DFT results

Formula, Space group, Method, Remark, ΔHf [eV/atom], experimental value
AuGaTe2, P-6m2, PBE+D3(BJ), -, 0.10, -
monoclinic SrC2N2S2, C2/c, PBEsol+D3(BJ), doubtful: it includes the strain energy of another functional's geometry, -0.51, -
orthorhombic BaPbRu2O6, Imm2, WC, doubtful: it includes the strain energy of another functional's geometry, -1.41, -
HfTi3O8, I-42m, SevenNet-l3i5 (machine-learned potential), -, -3.07, -
trigonal HfZrTiO6, P3m1, PW91, -, -3.29, -
PbHgSeTe, R3m, MACE-MPA-0 (machine-learned potential), -, -0.26, -
trigonal NbWSSe3, P3m1, r2SCAN, doubtful: it includes the strain energy of another functional's geometry, -0.86, -
BaGeO2S, P4/mmm, PBE, doubtful: it includes the strain energy of another functional's geometry, -1.37, -
PbSrHfZrO6, F-43m, MACE-MPA-0 (machine-learned potential), -, -3.03, -
SnTaSeTe3, P3m1, vdW-DF2, -, -0.09, -
WC-type molybdenum mononitride, P-6m2, PBE, -, -0.38, "MoN (phase not stated): formation enthalpy -17 kcal/mol, or -0.369 eV/atom"
Zn4CdSeTe4, P4mm, PET-MAD-S 1.6 (machine-learned potential), -, -0.03, -
ScGaSi2O7, C2, PBE, -, -2.73, -
trigonal ScFeAl2O6, P-3m1, PBEsol, not the ground state, -2.72, -
Sr2ScNbO6, Amm2, LDA, -, -3.49, -
monoclinic ordered Ga0.75In0.25Sb, Cm, r²SCAN+D3(BJ), doubtful: it includes the strain energy of another functional's geometry, -0.17, -